Task: estimate the r2SCAN+SOC result for a (1 0 0)-oriented surface of SrIn₂I₄ (space group C2/m) (6.1 Å thick).
Answer: surface energy 0.05 J/m2

Q: What does HSE12s give for a neutral vacancy on the Pd sublattice (site 4 of 5) in WPd₁₂In₃ (space group P4/mmm) (periodic cell with 32 atoms)?
A: The density of states within about 0.4 eV of the Fermi level is 0.320 states/eV per atom.

Q: What does BEEF-vdW give for Mn-site vanadium in MnI₄ (space group P1̄) (on 1 of 6 sublattice sites)?
A: The net spin moment of the cell is 16 μB and the largest spin moment on one atom is 3.245 μB.

Q: What does LDA give for a (0 1 0)-oriented surface of Ca₂ScSbO₆ (space group P2₁/c) (11.3 Å thick)?
A: The computed smallest direct gap is 2.560 eV.

Q: What does DSH give for Al-site Mg (site 2 of 4) in Ga₂Al₄AsSb₅ (space group P3m1) (on 1 of 16 sublattice sites)?
A: The computed gap between filled and empty levels is 0.000 eV.

Q: What does r2SCAN give for the (100) surface of CaRu2CP (space group Cmcm) (5.7 Å film)?
A: The density of states within about 0.2 eV of the Fermi level is 0.687 states/eV per atom.

Task: estimate the PBEsol result for a (112̄0) surface slab of La₂Rh (with a thickness of about 8 Å).
Answer: lattice constant a 6.153 Å, lattice constant b 7.354 Å, mean distance to the nearest neighbour 2.731 Å and height between the outermost atoms 6.161 Å

Task: estimate the TM result for a (101̄0)-oriented surface of Pt₂PdTe₆ (space group P3̄1m) (12.1 Å thick).
Answer: density of states within about 0.2 eV of the Fermi level 0.472 states/eV per atom

Task: estimate the HSE12 result for LaFeF₆ (space group Fm3̄m).
Answer: magnetic moment 0.62 μB/atom

Task: estimate the r2SCAN result for a neutral vacancy on the Fe sublattice (site 1 of 5) in Fe₇NiB₄ (space group Amm2) (periodic cell with 36 atoms).
Answer: mean outward shift of the defect site's first shell of neighbours -0.033 Å and largest shift of a host atom 0.127 Å

Q: What does mTASK give for a neutral vacancy on the As sublattice (site 3 of 3) in GaAl₅PAs₅ (space group R3) (periodic cell with 24 atoms)?
A: The net spin moment of the cell is 1 μB and the largest spin moment on one atom is 0.275 μB.

Task: estimate the r2SCAN result for Zr₃Pd₄P₄ (space group Immm).
Answer: lattice constant a 3.643 Å, lattice constant b 7.473 Å and lattice constant c 12.94 Å